formula & symmetry & system & experiment & theory & result \\
\hline
scheelite-type lead molybdate & - & H interstitial & - & the study of a defect in HSE06 (with r2SCAN+rVV10's lattice and size correction) & HSE06 donor level of H$_{i}$ below the conduction band minimum 0.95 eV; HSE06 defect acceptor level above the VBM 3.47 eV; deepest defect level from the nearest band edge (HSE06) 0.95 eV; HSE06 formation energy of H_i⁺ at the VBM (H$_{2}$ gas reference) -1.26 eV \\
Cs$_{2}$F$_{4}$GdH$_{2}$Na & P$\bar{3}$m1, trigonal & - & - & HSE06 & calculated direct band gap 3.86 eV; calculated band-gap energy (incl. SOC) 3.85 eV \\
CoTe$_{2}$V & P$\bar{3}$m1, trigonal & (10$\bar{1}$1) facet, slab: large & - & RPBE & RPBE-calculated hydrogen adsorption energy ΔE_H* 0.13 eV; DFT-RPBE OH adsorption energy -0.85 eV; ΔE_H* − ΔE_OH* from RPBE 0.98 eV \\
Th2Ru2In & Cmmm & - & - & PBEsol & volumetric mass density 11.32 g/cm³; formation energy ΔE$_{cp}$ relative to the most competing phases 13 meV per atom; N(E$_{F}$) 0.94 per eV per atom \\
Br$_{4}$Nb$_{3}$Se$_{8}$ & P$\bar{1}$, triclinic & - & - & r2SCAN+rVV10 & average surface energy γ$_{avg}$ of the Wulff particle 0.20 J/m²; fractional area of the dominant set of symmetry-equivalent faces on the Wulff polyhedron 36 %; ECS flatness 1.56; elongation of the Wulff shape 1.5; particle sphericity from the Wulff construction 0.84; nanoparticle formation energy (size 5 nm) -0.747 eV atom⁻¹ \\
AlCa$_{2}$O$_{5}$Sc & Ima2, orthorhombic & - & - & r2SCAN & volumetric mass density 3.38 g/cm³; formation energy ΔE$_{cp}$ relative to the most competing phases 40 meV per atom; cohesive energy 6.30 eV atom⁻¹ \\
AlCo$_{6}$Mn$_{5}$ & Cmmm, orthorhombic & - & - & r2SCAN & minimum anti-site pair energy -0.35 eV \\
calcium ferrite-type CaAl$_{2}$O$_{4}$ & Pnma, orthorhombic & - & CaAl2O4 (P21/c): density = 2.98 g/cm³ & r2SCAN & volumetric mass density 3.99 g/cm³; formation energy ΔE$_{cp}$ relative to the most competing phases 32 meV per atom; cohesive energy 6.24 eV atom⁻¹ \\
Ba$_{2}$S$_{2}$Sb$_{3}$ScTh$_{2}$ & I4/mmm, tetragonal & - & - & r2SCAN+rVV10 & volumetric mass density 6.54 g/cm³; formation energy ΔE$_{cp}$ relative to the most competing phases 52 meV per atom; cohesive energy 5.18 eV atom⁻¹; N(E$_{F}$) 0.38 per eV per atom \\
Hf$_{3}$MgN$_{4}$ & P6$_{3}$/mmc, hexagonal & (10$\bar{1}$0) facet & - & RPBE & RPBE-calculated hydrogen adsorption energy ΔE_H* -0.80 eV \\
ordered CuAlSe$_{0.5}$S$_{1.5}$ & C2, monoclinic & - & - & HSE06 & calculated band-gap energy 2.9 eV \\
HfP$_{2}$S$_{6}$ & R3, rhombohedral & - & - & r2SCAN & volumetric mass density 3.22 g/cm³; formation energy ΔE$_{cp}$ relative to the most competing phases 12 meV per atom; cohesive energy 4.22 eV atom⁻¹ \\